## Nb₂O₅ (Pmmn, no. 59), (010)-oriented surface, 13.0 Å film
DFT-PBE results
IP: 5.83 eV
expt.: Nb2O5 (phase not stated): ionisation energy = 7.79 eV

## InGaAlAs₃ (P3m1, no. 156)
MACE-MPA-0+D3(BJ) (machine-learned potential) results
average volume per atom: 24.6 Å³ per atom

## AlIn₅P₂As₃Sb (P1, no. 1), neutral P vacancy defect (next to 1 Al and 3 In), 36-atom cell, from the pure elements
DFT-PBE results
remark: doubtful
formation energy E_f: 2.43 eV

## In3NPAs (P3m1), (11-20) surface, 7.9 Å film
PET-MAD-S 1.6 (machine-learned potential) results
surface energy γ: 0.45 J/m^2

## CuTe (Fm-3m), (110) surface, 7.6 Å film
DFT-PBEsol results
average nearest-neighbour interatomic distance: 2.609 Å
film thickness (nucleus to nucleus): 5.718 Å
shortest interatomic distance d_min: 2.602 Å

## C (C2/m), neutral C vacancy (site 2 of 2), 36-atom cell
DFT (LDA) results
remark: doubtful: the moment doesn't fit the electron count, so bands are partly filled on this k-mesh
calculated energy gap between occupied and unoccupied states: 0.000 eV

## shandite Ni₃Sn₂S₂, Sn-site Sb (8-fold site), 1 in 8
DFT-PBEsol results
lattice constant a: 5.438 Å
c-axis lattice parameter: 12.98 Å
avg. dopant–NN distance (8 neighbors): 2.737 Å
volume change per atom: 0.134 %

## WIr, (100) film, about 11 Å thick, with Rh for the outermost Ir
DFT-r2SCAN results
DOS within ~0.2 eV of E_F: 0.712 states/eV per atom

## Ga₃As₂P (I4̄m2, no. 119), (100)-oriented surface, 8.0 Å film
DFT-PBEsol results
IP: 5.07 eV

## GeSi₁₁ (C2, no. 5), neutral Li interstitial defect, 36-atom cell, Si-rich
MACE-MPA-0 (machine-learned potential) results
formation energy E_f: 0.19 eV

## Mg₂SnSiN₄ (Pc, no. 7)
DFT-PBEsol results
average ε_∞: 5.153

## Cu₂InAlO₄ (Pnnm, no. 58)
DFT-HSE06 results
calculated energy band gap: 2.35 eV

## Zn2SSe (P3m1), (11-20) surface, 5.8 Å film
HSE06@PBE results
calculated min. direct gap: 3.609 eV

## ordered Sc₀.₅In₀.₅N (R3̄m, no. 166)
HSEsol results
calculated min. direct gap: 3.427 eV

## Hf₃TiC₂N₂ (P4mm, no. 99), neutral antisite C on the N sublattice (next to 5 Hf and 1 Ti), 32-atom cell, from the pure elements
DFT-PBE results
formation energy E_f: 1.41 eV

## Ni₂In₃, (0001) film, about 10 Å thick
DFT-PBEsol results
lattice constant a: 4.349 Å
average nearest-neighbour interatomic distance: 2.617 Å
thickness between the outermost atoms: 8.945 Å